Calculated properties

* fluorine substituting for oxygen in amorphous indium gallium oxide with In:Ga = 2:1, O site with d(O–Ga) = 1.90 Å and d(O–In) = 2.03, 2.18 Å in the defect-free cell: HSE (remark: a learned potential made the glass; not checked against measurements; one site in one model) reaction energy of filling the O vacancy (negative if favourable) (from ½F2, charge 0 when empty and +1 when filled, Fermi level at the conduction band minimum) -4.52 eV, reaction energy of filling the O vacancy (negative if favourable) (from ½F2, charge +2 when empty and +1 when filled, Fermi level at the conduction band minimum) -4.14 eV
* gas-phase reaction Al(NMe2)2(OiPr) → Al(NMe2)2 + OiPr: a collision-limit estimate on ωB97M(2)//PBE0-D3(BJ) (remark: not checked against measurements) log10 of an upper bound on the high-pressure rate constant in s⁻¹ (200 °C) -34.0, log10 of an upper bound on the high-pressure rate constant in s⁻¹ (300 °C) -24.5, log10 of an upper bound on the high-pressure rate constant in s⁻¹ (400 °C) -17.9
* Rh(111) (clean surface), surface Rh atom (bonded to 9 Rh, and to O of the adsorbate; 0.1 Å above the adsorbate-free surface's top heavy atom) beside intact adsorbed AlMe2(OiPr), coverage 1.01 × 10¹⁴ cm⁻²: r2SCAN ΔSCF on r2SCAN+rVV10 geometries (remark: its lab check passed, but had no case like this; partly dissociated, with a bond stretched by over 18%; at best metastable, as a reacted form is lower) core-level Rh 3d5/2 binding energy (from the Fermi level, calibrated to one measured line) 307.18 eV, core-level Rh 3d5/2 binding-energy shift (relative to the substrate's own line) -0.04 eV, initial-state part of the Rh 3d5/2 shift (relative to the substrate's own line) -0.13 eV, final-state (screening) part of the Rh 3d5/2 shift (relative to the substrate's own line) 0.09 eV
* oxygen vacancy near the a-SiO$_2$/a-InGaZnO$_4$ interface (model 2), 1.8 Å into the amorphous SiO2 from interface 1, total charge 0, reaction: Si-Si + NH3 → Si-NH2 + H-Si: r²SCAN (remark: one path at one site in one model; may include a change elsewhere in the stack; not checked against measurements) energy of the initial state relative to the neutral site alone and NH3 in the gas -0.12 eV, energy of the final state relative to the neutral site alone and NH3 in the gas -2.25 eV
* m-Hf$_{0.5}$Zr$_{0.5}$O$_2$ (011) slab in vacuum (P21/c, 8 cation layers), Hf and Zr ordered on alternate planes, bare slab biaxially strained by -1.5%: r2SCAN+rVV10 (remark: not checked against measurements) mean bond length in cation layer 7 (counted from the face with the higher vacuum level) 2.112 Å, mean bond length in cation layer 8 (counted from the face with the higher vacuum level) 2.066 Å
* amorphous GaZnO_x (Ga/Zn = 1/2), Ga atom (bonded to 4 O at 1.81 to 1.93 Å), defect-free, melt-quenched sample 1: r2SCAN with semicore states (remark: such values missed their lab check; a learned potential made the glass) quadrupole coupling C_Q of ⁷¹Ga 24.0 MHz
* CH$_4$(ads) → CH$_3$(ads) + H(ads) on the Pt(111) surface: harmonic transition-state theory on optB88-vdW//rev-vdW-DF2 (remark: the same calculation in rev-vdW-DF2 missed its lab check on barriers) log10 of the forward rate constant in s⁻¹ (200 °C) 4.1, log10 of the forward rate constant in s⁻¹ (300 °C) 5.3, log10 of the forward rate constant in s⁻¹ (400 °C) 6.2, log10 of the backward rate constant in s⁻¹ (300 °C, per site at unit coverages) 6.1, log10 of the reaction probability per collision from the gas (300 °C) -5.8
* a-InGaZnO$_4$ at a low density of 5.24 g/cm³, 11 non-hydroxyl O atoms (those within 4 Å of the defect) at interstitial H (charge +1; as a hydroxyl; nearest metals Ga at 2.5 Å, Zn at 2.5 Å, Zn at 2.9 Å, In at 3.1 Å and In at 3.4 Å): r²SCAN (remark: not checked against measurements; a learned potential made the glass; without the cell's charged background, about 0.2 eV higher per unit of positive charge) mean initial-state O 1s binding-energy shift (relative to the same atoms without the defect) -0.05 eV
* polar orthorhombic (Pca21) Hf0.5Zr0.5O2 with Ce on 6.25% of the cation sites, (111) film at -1% biaxial strain, one quasi-random Hf15Zr15Ce2O64 cell, uniform polarization reversal through the tetragonal structure: LDA (remark: not checked against measurements) switching barrier 47.8 meV per formula unit, energy of the reversed state relative to the start, with the dopants left in place 6.1 meV per formula unit, spontaneous polarization (half the charge switched along c) 55.7 μC/cm²
* α-quartz SiO2 in P3221, B on Si's site next to a vacancy of O, charge +1, atom: B with 3 O at 1.35 to 1.37 Å, part of the defect: r2SCAN ΔSCF (remark: such values missed their lab check, which had only other elements) final-state (screening) part of the B 1s shift (relative to B on Si's site at charge -1) 0.14 eV
* alpha-Al$_2$O$_3$, calcium-on-aluminum substitution (Ca$_\text{Al}$), spin state with total moment 3 μB for defect charge +2 and 2 μB for defect charge +1: DD-r2SCAN (remark: the spin is unsure; such values missed their lab check) vertical emission energy if radiative (electron capture at charge +2) 6.97 eV, vertical photoionization energy (hole release from charge +2) 3.18 eV
* lone cobalt adatom on suspended monolayer graphene with a subnanometre one-ring pore (six C atoms removed) whose 6 edge atoms are each capped by one fluorine atom, at the highest point of the minimum-energy path through the sheet: r2SCAN+rVV10 deformation energy of the sheet 1.80 eV
* InP in F-43m, under a constant hydrostatic tension of 2 GPa, in shear on (111) along [11-2], other stresses relaxed, stress and strain counted from the hydrostatic state: r²SCAN shortest In-P distance (among the unstrained crystal's neighbours, at the highest stress) 2.56 Å, longest In-P distance (among the unstrained crystal's neighbours, at the highest stress) 2.68 Å
* amorphous In-Ga oxide (In:Ga = 3:1), H atom (neighbours Ga at 1.62 Å (which has 3 O), In at 2.01 Å (5 O); nearest O at 2.75 and 2.76 Å) at an O vacancy holding one H (charge +1; as H on metal; the missing O was bonded to 1 In and 2 Ga; nearest metals Ga at 1.7 Å, In at 2.2 Å, Ga at 2.4 Å, Ga at 2.7 Å and Ga at 3.5 Å): LAK on r2SCAN geometries (remark: such values missed their lab check, which had only other elements; a learned potential made the glass) quadrupole coupling C_Q of ²H 0.070 MHz, field-gradient asymmetry η 0.35
* gas-phase DEA reaction CrOCl$_2$ + e⁻ → CrCl$_2$⁻ + O: CCSD(T)//ωB97X-D3(BJ) (remark: not checked against measurements; some of this molecule's thresholds have a large triples correction) thermochemical threshold energy at 0 K 2.51 eV
* BN in F-43m, hydrogen interstitial (H$_\text{i}$), charge -1, C3v symmetry, local vibrational mode: the 2nd highest of 2, a bend or wag of H across its bond to B, 2-fold degenerate: r²SCAN share of the mode's kinetic energy (on the defect's H) 0.94
* splitting of chemisorbed Al(C$_2$H$_5$)$_3$Br into adsorbed Al(C$_2$H$_5$)$_3$ and a bromine adatom on Al-terminated Al$_3$Ti(110): rev-vdW-DF2 (remark: this method missed its lab check; a reactant or product has no intact minimum) activation barrier from the adsorbed reactant 0.35 eV
* gas-phase reaction SiCl3Br → SiCl2Br + Cl: r2SCAN-D4//PBE0-D3(BJ) bond dissociation enthalpy at 298 K 435.5 kJ/mol
* 4H-SiC in P6$_3$mc, arsenic–nitrogen complex (As$_\text{Si}$–N$_\text{C}$), 4H polytype, charge +1, spin 1/2, on the hexagonal site of C and the quasi-cubic site of Si, about Cs symmetry, nucleus: C with 4 Si at 1.88 to 1.89 Å, 4.69 Å from the atom with the most spin: HSE isotropic ¹³C hyperfine coupling a 14.1 MHz, axial ¹³C hyperfine coupling b (A∥ = a + 2b) 1.64 MHz, net spin on the atom (in its Voronoi cell) 0.016 electrons, net s spin on the atom (in its PAW sphere) 0.002 electrons, net p spin on the atom (in its PAW sphere) 0.009 electrons
* clean c-TaN(100) with a distorted structure, surface Ta atom (bonded to 5 N, and to C of the adsorbate; 0.7 Å below the adsorbate-free surface's top heavy atom) beside reacted hexafluorobutadiene (split into C4F2 (on N and Ta) and 4 × F (on Ta)), coverage 0.65 × 10¹⁴ cm⁻²: r2SCAN ΔSCF on r2SCAN+rVV10 geometries (remark: its lab check passed, but had no case like this; the thin slab distorts; the surface is metastable, as it has a lower form; the slab is probably too thin, so it may be 0.4 eV off; its calibration, in a metal, may not carry over; other products may be lower) core-level Ta 4f7/2 binding energy (from the Fermi level, calibrated to one measured line) 23.38 eV
* lead interstitial in hydrogenated SiCN glass, 39 at.% hydrogen, total charge 0, sample mean over the set of cells: PBEsol on r2SCAN geometries (remark: not checked against measurements; the glass is a bond-switching model; a lower path may be missing; charge or spin leaves the guest in some cells; an electronic state is unsure) barrier to migrate 10 Å from its lowest site 2.87 eV
* hydrogen-free silicon oxycarbide glass with 9 atomic percent carbon (simulated as Si$_{42}$C$_{10}$O$_{64}$), one Ne atom, in the ring of 6 Si, 1 C and 5 O forming one cell's limiting constriction, whose centre lies 1.73 Å from the nearest atom of the undistorted network, shortest contact 2.27 Å for Ne···O: rev-vdW-DF2 on r2SCAN+rVV10 geometries (remark: not checked against measurements; the glass is a bond-switching model) barrier to permeation (highest point of the easiest path through the glass, relative to the free gas) 1.31 eV, barrier to diffusion (highest point of the easiest path through the glass, relative to the lowest site) 1.42 eV
* wurtzite AlN in P6$_3$mc, manganese-on-aluminum substitution (Mn$_\text{Al}$), energetically preferred configuration in each charge state: DD-r2SCAN (remark: not checked against measurements) lowest principal value of the elastic dipole (positive if it expands the crystal) (charge +1, Fermi level at the valence band top) -3.3 eV, middle principal value of the elastic dipole (positive if it expands the crystal) (charge +1, Fermi level at the valence band top) 2.4 eV, highest principal value of the elastic dipole (positive if it expands the crystal) (charge +1, Fermi level at the valence band top) 4.1 eV
* amorphous InGaO_x (In/Ga = 1/2), In atom (neighbours O at 2.07, 2.11, 2.13 and 2.24 Å; nearest metal Ga at 2.81 Å; 2.77 Å from the defect) with the most spin in its sphere at an O vacancy holding one H (charge 0; as H on metal; the missing O was bonded to 3 In and 1 Ga; nearest metals Ga at 1.8 Å, In at 2.2 Å, In at 2.4 Å, In at 2.8 Å and Ga at 3.0 Å): LAK on r2SCAN geometries (remark: a learned potential made the glass; this form is never the stable one in HSE06) net s spin on the atom (in its PAW sphere) 0.085 electrons, net p spin on the atom (in its PAW sphere) 0.065 electrons, net d spin on the atom (in its PAW sphere) 0.012 electrons
* gas-phase DEA reaction NiF(OH) + e⁻ → Ni(OH)⁻ + F: ωB97M-V//ωB97X-D3(BJ) (remark: not checked against measurements; a ground state's spin is unsure) thermochemical threshold energy at 0 K 4.11 eV
* hexagonal GaN, vacancy–hydrogen complex (V$_\text{Ga}$–H$_\text{i}$), spin state with total moment 1 μB for defect charge -1 and 0 μB for defect charge -2: HISS (remark: from an extrapolated curve; such barriers missed their lab check, and real ones can be far lower) classical capture barrier from the configuration-coordinate curves (hole capture at charge -2) 0.87 eV
* amorphous oxide with a metal composition of In:Ga:Zn = 10:1:1, In atom (neighbours O at 2.10, 2.11, 2.13, 2.15 and 2.22 Å; nearest metal In at 3.18 Å; 2.35 Å from the defect) at an O vacancy (charge +1; the missing O was bonded to 4 In; nearest metals In at 2.2 Å, In at 2.2 Å, In at 2.3 Å, In at 2.3 Å and In at 3.4 Å): HSE06 on r2SCAN geometries (remark: a learned potential made the glass; it may ionize in a larger cell; this form is never the stable one in HSE06) net s spin on the atom (in its PAW sphere) 0.010 electrons, net p spin on the atom (in its PAW sphere) 0.006 electrons, net d spin on the atom (in its PAW sphere) 0.004 electrons
* amorphous In-Ga-Zn oxide (In:Ga:Zn = 4:1:1), O atom (bonded to 3 In and 1 Ga; 2.98 Å from the defect) at an O vacancy holding one H (charge +1; as H on metal; the missing O was bonded to 1 In and 2 Ga; nearest metals Ga at 1.8 Å, In at 2.3 Å, Ga at 2.7 Å, In at 3.6 Å and In at 3.6 Å): LAK on r2SCAN geometries (remark: such values missed their lab check; a learned potential made the glass) quadrupole coupling C_Q of ¹⁷O -1.29 MHz
* bare Cu(111) slab, (cyclopentadienyl)tris(dimethylamido)hafnium adsorbed on a full inhibitor layer of acetic acid (bound by AcOH → C2H3O2* + ½ H2; 6.7 per nm²), less one molecule per cell,, 1.48 nm² supercell, gas pressure 10 Pa: transition-state theory on optB88-vdW//r2SCAN+rVV10 (remark: not checked against measurements; with estimated vibrations) log10 of the equilibrium fractional coverage by the intact molecule, ignoring reactions (250 °C) -7.8
* dissociation of adsorbed SiH$_3$Cl into SiH$_3$* and Cl* on Si-terminated t-WSi$_2$(112) (tetragonal): rev-vdW-DF2 (remark: not checked against measurements) reaction energy (each species adsorbed separately) -1.28 eV
* gaseous MoF3: ωB97M(2)//PBE0-D3(BJ) energy of the broken-symmetry doublet relative to the quartet 64.7 kJ/mol
* the reaction CH3C(C)O* → CH3CO* + C* on Ni(111): harmonic transition-state theory on optB88-vdW//rev-vdW-DF2 (remark: the same calculation in rev-vdW-DF2 missed its lab check on barriers) log10 of the forward rate constant in s⁻¹ (200 °C) 0.7, log10 of the forward rate constant in s⁻¹ (300 °C) 2.7, log10 of the forward rate constant in s⁻¹ (400 °C) 4.2, log10 of the backward rate constant in s⁻¹ (300 °C, per site at unit coverages) 7.1